- aluminium arsenide in F-43m, #216, non-dissociated screw dislocation, Burgers vector 1/2⟨110⟩, line along ⟨110⟩, core structure: glide set, reconstructed with a double period, dipole array with cores 20 Å apart: dielectric-dependent r²SCAN hybrid on r²SCAN geometries (remark: not checked against measurements) line energy (core and elastic parts) 0.872 eV/Å
- BAs in F-43m, perfect 60° dislocation, Burgers vector 1/2⟨110⟩, line along ⟨110⟩, glide plane (111), core structure: glide set, with a 5/7 ring and a single period, dipole array with cores 17 Å apart: dielectric-dependent r²SCAN hybrid on r²SCAN geometries (remark: not checked against measurements; the cell has little or no gap, so it may not be converged; an electronic state is unsure) line energy (core and elastic parts, mean of the As and B cores) 1.823 eV/Å
- zinc(II) selenide in F-43m, #216, 30° partial dislocation of Shockley type, slip vector 1/6⟨112⟩ on (111), dislocation line ∥ ⟨110⟩, minimum-energy core of those found, 19 Å between the two cores of the dipole: dielectric-dependent r²SCAN hybrid on r²SCAN geometries (remark: not checked against measurements) line energy (core, elastic and stacking fault parts, mean of the Se and Zn cores) 0.318 eV/Å
- InAs in F-43m, perfect screw dislocation, Burgers vector 1/2⟨110⟩, line along ⟨110⟩, core structure: shuffle set, in the middle of a six-membered ring, dipole array with cores 21 Å apart: HSE06 on r²SCAN geometries (remark: not checked against measurements; the cell has little or no gap, so it may not be converged) line energy (core and elastic parts) 0.626 eV/Å
- gallium(III) phosphide in F-43m, #216, 90° partial dislocation of Shockley type, Burgers vector 1/6⟨112⟩, line along ⟨110⟩, glide plane (111), core structure: glide set, with the single-period reconstruction, dipole array with cores 19 Å apart: HSE06 on r²SCAN geometries (remark: not checked against measurements; the cell has little or no gap, so it may not be converged) line energy (core, elastic and stacking fault parts, mean of the Ga and P cores) 0.683 eV/Å
- indium(III) nitride in P63mc, #186, screw-type threading dislocation, b = [0001], line direction [0001], lowest-energy core found, dislocation dipole with 20 Å core separation: LAK on r²SCAN geometries (remark: not checked against measurements; the cell has little or no gap, so it may not be converged; a split core, whose energy depends on the cell) line energy (core and elastic parts) 2.370 eV/Å
- gallium(III) arsenide in F-43m, #216, Lomer dislocation, Burgers vector 1/2⟨110⟩, line along ⟨110⟩, glide plane (001), core structure: 5/7 ring, dipole array with cores 20 Å apart: dielectric-dependent r²SCAN hybrid on r²SCAN geometries (remark: not checked against measurements; the crystal between the cell's cores is strongly sheared) line energy (core and elastic parts, mean of the As and Ga cores) 1.081 eV/Å
- Ru in P63/mmc, basal ⟨a⟩ edge dislocation, Burgers vector 1/3⟨11-20⟩, line along ⟨1-100⟩, glide plane (0001), dipole array with cores 23 Å apart: RPBE on PBEsol geometries (remark: not checked against measurements) line energy (core and elastic parts) 1.912 eV/Å
- carbon in Fd-3m, #227, Lomer dislocation, Burgers vector 1/2⟨110⟩, line along ⟨110⟩, glide plane (001), core structure: 5/7 ring, dipole array with cores 12 Å apart: DFT-r2SCAN (remark: not checked against measurements; the crystal between the cell's cores is strongly sheared) line energy (core and elastic parts) 3.353 eV/Å, prelogarithmic elastic factor 1.904 eV/Å, excess volume per unit length 2.5 Å³/Å
- boron monophosphide in F-43m, #216, 90° partial dislocation of Shockley type, Burgers vector 1/6⟨112⟩, line along ⟨110⟩, glide plane (111), core structure: glide set, with the single-period reconstruction, dipole array with cores 16 Å apart: HSE06 on r²SCAN geometries (remark: not checked against measurements; the cell has little or no gap, so it may not be converged; an electronic state is unsure) line energy (core, elastic and stacking fault parts, mean of the B and P cores) 1.208 eV/Å
- elemental silver in Fm-3m, #225, 1/2⟨110⟩ pure edge dislocation, b ∥ ⟨110⟩ with b = 1/2⟨110⟩, ξ ∥ ⟨112⟩, (111) glide plane, periodic array of dipoles with cores spaced 25 Å: RPBE on PBEsol geometries (remark: not checked against measurements) line energy (core and elastic parts) 0.328 eV/Å
- zinc telluride in F-43m, #216, Lomer dislocation, slip vector 1/2⟨110⟩ on (001), dislocation line ∥ ⟨110⟩, minimum-energy core of those found, 21 Å between the two cores of the dipole: DFT-r2SCAN (remark: not checked against measurements; the crystal between the cell's cores is strongly sheared) line energy (core and elastic parts, mean of the Te and Zn cores) 0.893 eV/Å, prelogarithmic elastic factor 0.354 eV/Å, excess volume per unit length (mean of the Te and Zn cores) 4.9 Å³/Å
- molybdenum in Im-3m, #229, 1/2⟨111⟩ pure screw dislocation, Burgers vector b = 1/2⟨111⟩, dislocation line ∥ ⟨111⟩, periodic dipole array, core–core distance 24 Å: r²SCAN on PBEsol geometries (remark: not checked against measurements) line energy (core and elastic parts) 1.267 eV/Å
- nickel in Fm-3m, #225, 60° dislocation with Burgers vector 1/2⟨110⟩, b ∥ ⟨110⟩ with b = 1/2⟨110⟩, ξ ∥ ⟨110⟩, (111) glide plane, periodic array of dipoles with cores spaced 21 Å: RPBE (remark: not checked against measurements) line energy (core and elastic parts) 0.754 eV/Å, prelogarithmic elastic factor 0.360 eV/Å, excess volume per unit length 1.9 Å³/Å
- niobium metal in Im-3m, #229, 71° mixed dislocations with b = 1/2⟨111⟩, b ∥ ⟨111⟩ with b = 1/2⟨111⟩, ξ ∥ ⟨111⟩, (110) glide plane, periodic array of dipoles with cores spaced 23 Å: r²SCAN on PBEsol geometries (remark: not checked against measurements) line energy (core and elastic parts) 0.570 eV/Å
- cobalt metal in P63/mmc, #194, ⟨a⟩-type edge dislocation on the prismatic plane, b = (1/3)⟨11-20⟩, u = [0001], gliding on (1-100), periodic array of dipoles, d_core–core = 20 Å: r²SCAN on RPBE geometries (remark: not checked against measurements; this method wrongly puts fcc cobalt below hcp) line energy (core and elastic parts) 0.873 eV/Å
- aluminium antimonide in F-43m, #216, positive Frank partial dislocation, partial with b = 1/3⟨111⟩ bounding a (111) stacking fault, ξ ∥ ⟨110⟩, lowest-energy core of those found, dipole supercell with cores 23 Å apart: HSE06 on r²SCAN geometries (remark: not checked against measurements; a split core, whose energy depends on the cell) line energy (core, elastic and stacking fault parts, mean of the Al and Sb cores) 0.823 eV/Å
- zirconium in P63/mmc, #194, ⟨a⟩-type edge dislocation on the prismatic plane, b = (1/3)⟨11-20⟩, u = [0001], gliding on (1-100), periodic array of dipoles, d_core–core = 25 Å: r²SCAN on PBEsol geometries (remark: not checked against measurements) line energy (core and elastic parts) 0.756 eV/Å
- cadmium(II) telluride in F-43m, #216, non-dissociated screw dislocation, Burgers vector 1/2⟨110⟩, line along ⟨110⟩, core structure: shuffle set, in the middle of a six-membered ring, dipole array with cores 23 Å apart: HSE06 on r²SCAN geometries (remark: not checked against measurements) line energy (core and elastic parts) 0.371 eV/Å
- boron nitride in F-43m, #216, positive Frank partial dislocation, partial with b = 1/3⟨111⟩ bounding a (111) stacking fault, ξ ∥ ⟨110⟩, lowest-energy core of those found, dipole supercell with cores 12 Å apart: dielectric-dependent r²SCAN hybrid on r²SCAN geometries (remark: not checked against measurements; the cell has little or no gap, so it may not be converged) line energy (core, elastic and stacking fault parts, mean of the B and N cores) 4.147 eV/Å
- indium(III) phosphide in F-43m, #216, 90° partial dislocation of Shockley type, Burgers vector 1/6⟨112⟩, line along ⟨110⟩, glide plane (111), core structure: glide set, with the double-period reconstruction, dipole array with cores 20 Å apart: HSE06 on r²SCAN geometries (remark: not checked against measurements) line energy (core, elastic and stacking fault parts, mean of the In and P cores) 0.494 eV/Å
- carborundum in F-43m, #216, 30° partial dislocation of Shockley type, Burgers vector 1/6⟨112⟩, line along ⟨110⟩, glide plane (111), core structure: shuffle set, without the glide set's core column, dipole array with cores 14 Å apart: HSE06 on r²SCAN geometries (remark: not checked against measurements; the cell has little or no gap, so it may not be converged) line energy (core, elastic and stacking fault parts, mean of the C and Si cores) 1.876 eV/Å
- Ta in Im-3m, 1/2⟨111⟩ edge dislocation, Burgers vector 1/2⟨111⟩, line along ⟨112⟩, glide plane (110), dipole array with cores 25 Å apart: r²SCAN on PBEsol geometries (remark: not checked against measurements) line energy (core and elastic parts) 1.119 eV/Å
- platinum in Fm-3m, #225, 1/2⟨110⟩ pure edge dislocation, b ∥ ⟨110⟩ with b = 1/2⟨110⟩, ξ ∥ ⟨112⟩, (111) glide plane, periodic array of dipoles with cores spaced 25 Å: r²SCAN on PBEsol geometries (remark: not checked against measurements) line energy (core and elastic parts) 0.708 eV/Å